ωB97X-D3(BJ) predicts that the transition state of the gas-phase protolysis Ru(Me-amd)2(CO)2 + HN(CH3)2 → Ru(N(CH3)2)(Me-amd)(CO)2 + HMe-amd (singlet path; HMe-amd: N,N'-dimethylacetamidine, Me-amd: N,N'-dimethylacetamidinate) has a length of the breaking Ru–N bond of 2.16 angstrom, a MBO(Ru–N) for the breaking bond of 0.42, a length of the breaking H–N bond of 1.35 angstrom, a MBO(H–N) for the breaking bond of 0.46, a r(Ru–N) for the bond being formed of 2.10 angstrom and a Mayer bond order of the incipient Ru···N bond of 0.55.
ωB97X-D3(BJ) gives the reactant complex of the gas-phase protolysis Ru(Me-amd)2(CO)2 + HCOOH → Ru(Me-amd)(HCOO)(CO)2 + HMe-amd (singlet; HMe-amd: N,N'-dimethylacetamidine, Me-amd: N,N'-dimethylacetamidinate) a d(Ru–N) for the bond broken by the reaction of 2.09 angstrom, a MBO of the Ru–N bond that breaks in the reaction of 0.92, a d(H–O) for the bond broken by the reaction of 1.02 angstrom, a MBO of the H–O bond that breaks in the reaction of 0.88, a ruthenium–oxygen distance for the bond that the reaction forms of 3.84 angstrom and a Mayer bond order of the Ru–O bond formed in the reaction of 0.00.